Computed values

Crystal & Symmetry & Case & Functional & Remark & Result \\
\hline
substitutional carbon (C_O) with additional hydrogen near the a-Al2O3/a-InGaZnO4 heterointerface & - & within non-crystalline InGaZnO4, 0.1 Å from interface no. 2 & HSE & one site in one model; the passivant doesn't stay bonded at the defect; its depth differs with its charge; not checked against measurements & energy gain on capture of a free H atom (positive if bound) without change of the charge state +1 3.58 eV \\
(100)-oriented t-Hf0.5Zr0.5O2 (P42/nmc) between two iridium (110) electrodes shorted together & - & 8 cation planes thick, ordered alloy, clamped to the polar phase's lattice, pseudocubic indices, fourfold axis in the plane along the polar phase's long axis, fcc Ir strained to fit the film, abrupt single-domain model, planes counted from an interface, mean of both sides & r2SCAN+rVV10 & not checked against measurements & layer-averaged cation Bader charge (cation layer 1) 2.52 e; layer-averaged cation Bader charge (cation layer 2) 2.67 e; layer-averaged cation Bader charge (cation layer 3) 2.67 e; layer-averaged cation Bader charge (cation layer 4) 2.67 e \\
h-BN & P63/mmc & B on N's site next to C on N's site, at the measured lattice, charge 0, spin 1/2, about C1 symmetry, nucleus: B with 1 N at 1.38 Å, 1 C at 1.50 Å and 1 B at 1.59 Å, 1.59 Å from the atom with the most spin & HSE & in a test radical the isotropic part was over 25% off the all-electron value & isotropic component of the boron-11 hyperfine interaction 18.2 MHz; axial part b of the boron-11 hyperfine tensor (where A∥ = a + 2b) 10.7 MHz \\
amorphous In-Ga-Zn-O (In:Ga:Zn = 2:1:2) & - & O atom (neighbours Ga at 1.84 Å (which has 4 O), Zn at 2.01 Å (4 O), Zn at 2.07 Å (4 O), In at 2.21 Å (6 O)), no defects, quench #6 & r²SCAN & not checked against measurements; a learned potential made the glass & O 1s XPS binding energy shift (initial-state approximation) referenced to the mean of all O sites in the defect-free film 0.38 eV \\
B-doped silica glass with B/Si = 4/15 (simulated as Si30B8O72) & - & one N2 molecule, lowest-energy interstitial site of one cell, centre 3.52 Å from the nearest pristine host atom, shortest contact with the host N···O 3.24 Å, static configuration & r2SCAN+rVV10 & the glass is a bond-switching model & maximum guest harmonic frequency in the frozen-host approximation 2490 1/cm; 2nd highest harmonic frequency of the guest (host atoms fixed) 100 1/cm; 3rd highest harmonic frequency of the guest (host atoms fixed) 80 1/cm; 4th largest harmonic wavenumber of the guest species with the host immobilized 70 1/cm; 5th largest harmonic wavenumber of the guest species with the host immobilized 50 1/cm \\
GaN(0001) with co-adsorbed H on surrounding sites & - & reaction NH3(g) + CH3* → NH2* + CH4(g) (exchange with a surface group; the molecule's H atom bonds to the surface group's C atom, and the rest of the molecule stays on the surface) at a surface Al atom next to Ga, 0.75 ML H coverage, H on an adjacent Ga, 1.05 nm² surface cell & HSE06-D3(BJ)//r2SCAN+rVV10 & not checked against measurements & adsorption energy before reaction, E(adsorbed) − E(separated) -1.99 eV; overall reaction energy, from separated reactants to separated products -1.04 eV; energy of the adsorbed products relative to the separated reactants, before desorption -1.37 eV; desorption energy of the gaseous product 0.33 eV \\
4H-silicon carbide & - & Mg_Si–F_i, polytype 4H, quasicubic (k) Si lattice site, defect charge 0, total spin 1/2, point group ≈ Cs & HSE & - & total spin-up minus spin-down population of the C atoms 0.90 electrons; total spin-up minus spin-down population of the F atoms 0.02 electrons; total spin-up minus spin-down population of the Mg atoms 0.04 electrons; total spin-up minus spin-down population of the Si atoms 0.03 electrons \\
Pca2_1 ZrO2:Sr with 3.12% Sr on the cation sublattice and 1.56% compensating plus 3.12% uncompensated V_O on the O sublattice & - & σ = 0, Zr31SrO61 SQS (one configuration), homogeneous P reversal through Pbcm, O anions traversing the metal planes & r²SCAN & not checked against measurements & polarization reversal barrier 137.6 meV per formula unit; energy of the polarization-reversed state with respect to the starting state, for a fixed dopant arrangement 12.2 meV per formula unit; P_sp (half the switching charge along c) 66.0 μC/cm2 \\
Al/H co-substituted polar orthorhombic HfO2, Al at 6.25% of the cation sublattice and H at 3.12% of the anion sublattice & - & fully relaxed at zero stress, one Hf30Al2O62H2 special quasirandom structure, uniform switching path that exchanges the polar and spacer layers & GGA-PBEsol & not checked against measurements; another path to the same state is lower & polarization reversal barrier 92.5 meV per formula unit \\
monoclinic hafnium oxide & - & Ti_Hf–V_O, most favourable atomic arrangement for each defect charge & r²SCAN & not checked against measurements & ε(+/0) − E_v 3.43 eV; ∂(ε(+1/0) − E_VBM)/∂P 6 meV/GPa; pressure dependence of the (+1/0) level depth below E_C, d(E_C − E_T)/dP -1 meV/GPa \\
the reaction AlH(CH3)2* → AlH(CH3)* + CH3* on Al/Sc-terminated Al3Sc(111) precovered with 5.2 I per nm² & - & 1.16 nm² cell & rev-vdW-DF2 & this method missed its lab check on clean surfaces' barriers; an adsorbed state may be short-lived; only an estimate, as no saddle converged & energy barrier for the surface reaction from the adsorbed initial state 0.84 eV \\
Au atom inserted into amorphous Ru72B28 & - & initially placed in the largest voids and relaxed, averaged over sites & r²SCAN & not checked against measurements; a learned potential made the glass; some hops end in hardly any well & saddle-point solution energy of the lowest-barrier hop vs. bulk Au 4.29 eV \\
bixbyite indium oxide & - & Zr_In–V_In, charge -1, spin 1/2, on the In site with 6 O at a mean 2.18 Å and the In site with 6 O at a mean 2.19 Å, about C1 symmetry, nucleus: Zr with 6 O at 1.97 to 2.26 Å, part of the defect, 5.37 Å from the atom with the most spin & PBEsol on HSE06 geometries & this charge is never the stable one & ∫(ρ↑ − ρ↓) dV over the atom's Voronoi cell 0.000 electrons \\
In-Ga-O in the amorphous phase (In:Ga at. ratio 2:1) & - & In atom (neighbours O at 2.09, 2.14, 2.17, 2.20 and 2.36 Å; H at 1.95 Å; nearest metal Ga at 3.06 Å; 1.95 Å from the defect) at an O vacancy holding one H (charge +1; as H on metal; the missing O was bonded to 4 In; nearest metals In at 2.2 Å, In at 2.2 Å, In at 2.5 Å, In at 2.6 Å and Ga at 3.6 Å) & HSE06 on r2SCAN geometries & such values missed their lab check, which had only other elements; a learned potential made the glass & nuclear quadrupole interaction constant C_Q(¹¹⁵In) 92 MHz; EFG asymmetry parameter η 0.50 \\
rock-salt tantalum carbide & - & Pd_Ta & RPBE & not checked against measurements & elastic dipole P, with P_ij = P δ_ij (positive for expansion of the host) 3.2 eV \\
clean β-Si3N4 (0001) surface after reconstruction & - & one impact of a neutral 25 eV H atom, at normal incidence, aim 0.1 Å from the highest Si, passing 0.10 Å from Si 0.6 Å beneath the top and 1.66 Å from N at the top, slab at T = 0 K, depths relative to the highest host atom (positive below, negative above) & r2SCAN molecular dynamics & the pseudopotentials make the closest collision's repulsion too low; one trajectory, not a mean & increase in potential energy at t = 5.7 fs 0.29 eV; increase in potential energy at t = 6.6 fs 0.16 eV; increase in potential energy at t = 7.6 fs 0.32 eV; increase in potential energy at t = 8.6 fs 0.53 eV; increase in potential energy at t = 49.7 fs 1.29 eV \\
sapphire (alumina) & - & Ga_Al–Hf_Al, charge -1, atom: Ga with 3 O at 1.93 Å, part of the defect & HSE06 ΔSCF on r2SCAN geometries & such values missed their lab check, which had only other elements & Ga 2p BE shift referenced to the gallium-on-aluminum defect with charge 0 -2.21 eV \\
trivalent silicon defect (neighbors: 2 Ge + 1 Si) near the interface of Si-lattice-matched strained Si0.75Ge0.25(001) with a HfO2-on-SiO2 dielectric & - & 0.6 Å into the Si0.75Ge0.25 from interface 4, the lower (001) face of Si0.75Ge0.25 against SiO2, total charge +1, reaction: Si-H → H in one of that atom's back bonds & r²SCAN & one path at one site in one model; a carrier stays in the bands, so the reacting atoms have another charge; the same calculation in HSE06 missed its lab check & forward energy barrier 1.48 eV; reverse barrier 0.23 eV; reaction energy 1.25 eV \\
silicon (Si) & - & Au_Si–Sb_Si, most favourable atomic arrangement for each defect charge & HSE & the spin is unsure & ε(0/−) − E_v 0.79 eV; ∂(ε(0/-1) − E_VBM)/∂P 5 meV/GPa; pressure dependence of the (0/-1) level depth below E_C, d(E_C − E_T)/dP -23 meV/GPa \\
In-Ga-O in the amorphous phase (In:Ga at. ratio 1:5) & - & Ga atom (bonded to 5 O; to 4 O without the defect; 2.29 Å from the defect) at interstitial H (charge -1; as a hydroxyl; nearest metals Ga at 2.3 Å, Ga at 2.7 Å, Ga at 2.7 Å, Ga at 2.7 Å and In at 2.8 Å) & HSE06 on r2SCAN geometries & such values missed their lab check; a learned potential made the glass; metals trap two of the electrons, and in HSE06 such forms are almost never as stable as charge +1; includes a lasting rearrangement of the glass & ⁷¹Ga QCC (C_Q) 9.5 MHz \\
gas-phase dissociation Ti(SiMe3)(OMe)3⁻ → Ti(SiMe3)(OMe)2 + OCH3⁻ & - & - & ωB97M-V//ωB97X-D3(BJ) & not checked against measurements & dissociation energy D_0 3.60 eV \\
monoclinic zirconia & P21/c, monoclinic & W_i & r²SCAN & the spin is unsure; a lower state may be missing & W local moment for q = -1 (PAW sphere) 0.70 Bohr magnetons \\
slab model of the monoclinic ZrO2 (001) surface (P21/c, free-standing, 6 cation layers) & - & 2×1 lateral cell (54 Å²), no adsorbates, 2 substitutional Ga at Zr sites and 1 V_O, dopants in the subsurface cation layer & r2SCAN+rVV10 & not checked against measurements; the doped film is only metastable & mean effective coordination number (ECoN) of Ga 4.75; avg. bond length (Ga) 1.917 Å; average atoms-in-molecules (AIM) charge on gallium 1.95 e; minimum Ga–Ga separation 3.28 Å; closest Ga-to-O-vacancy distance 2.55 Å; change in bond vectors far from the dopant atoms (mean) 0.05 Å \\
clean AlN(10-10) & - & F atom (in C4F3; bonded to C; F-C 1.30 Å) of reacted hexafluorobutadiene (split into 3 × F (on Al) and C4F3 (on Al and N)), θ = 1.08 nm⁻² & HSE06 ΔSCF on r2SCAN+rVV10 geometries & not checked against measurements; other products may be lower & F 1s core-electron binding-energy shift relative to molecular C4F6 in the gas phase, F bound to C at 1.31 Å -2.89 eV \\